monoclinic ordered W0.5Mo0.5S2 in Cm by PBE+D3(BJ) (remark: doubtful) -> average electron effective mass 0.58 mₑ
rhombohedral HgGaAlO4 in R3m by LDA -> average electron effective mass 0.20 mₑ
monoclinic AgCrP2Se6 in C2, atomically thin sheet, 2 layers by rev-vdW-DF2 -> average electron effective mass 0.55 mₑ
monoclinic ordered In0.75Ga0.25Se0.75S0.25 in Cm, atomically thin sheet, 2 layers by r²SCAN+D4 -> average electron effective mass 0.20 mₑ
rhombohedral CdCl2 (cadmium chloride) in R-3m by SCAN -> average electron effective mass 0.38 mₑ
cubic ordered CdTe0.25S0.75 in P-43m by PBE -> average electron effective mass 0.09 mₑ
Na3Ag2F5 in Immm by PBE -> average electron effective mass 0.50 mₑ
monoclinic ordered In0.75Ga0.25Se in Pm by PBE+D3(BJ) -> average electron effective mass 0.07 mₑ
monoclinic ordered Sc0.25In0.25Al0.125Ga0.375N in C2/m by PBEsol -> average electron effective mass 0.20 mₑ
Li4Zn4AsP3 in P-43m by PBE+D3(BJ) -> average electron effective mass 0.29 mₑ
ZrSn2S6, atomically thin sheet by rSCAN -> average electron effective mass 0.73 mₑ
rhombohedral RbAgC2N2 in R-3 by revPBE -> average electron effective mass 1.06 mₑ
monoclinic ordered Hf0.5Zr0.5SnSe4 in C2 by PBEsol -> average electron effective mass 0.63 mₑ
monoclinic YInSi2O7 in C2 by PBEsol -> average electron effective mass 0.46 mₑ
tetragonal Na3PSe4 (sodium tetraselenophosphate) in P-42_1c by PBE -> average electron effective mass 0.55 mₑ
monoclinic ordered Sc0.8Al0.2N in C2/m by PBE (remark: doubtful: the gap is so narrow that the bands may be inverted) -> average electron effective mass 0.26 mₑ